Calculated properties

Measurements on Pu (Fm-3m) find a band gap of 0 eV (δ (fcc), a metal, no gap). Within r2SCAN meta-GGA, delta-Pu [Fm-3m] is found to have a calculated band gap with spin-orbit coupling of 0.00 eV. Within r2SCAN+rVV10, K₃ScSb₂Se₆ [C2/m] is found to have a formation energy of -1.16 eV/atom. NiPt₂B [Pnma] was studied in r2SCAN meta-GGA, where its sizes of spin moments (with spin-orbit coupling, Ni) equals 0.23 μB and its net spin moment (with spin-orbit coupling) equals 0.26 μB per formula unit. RbKAsH [Cm] was studied in r2SCAN+rVV10, where its volume equals 33.6 Å³/atom.